{"formula": "ludwigite-type Ni2AlO5B", "xc": "r²SCAN+U", "magnetic moment [Bohr magnetons per atom]": 0.00}
{"formula": "Ta8InLa7O8N16", "sg": "Cm", "xc": "DFT-HSE06", "magnetic moment [Bohr magnetons per atom]": 0.00}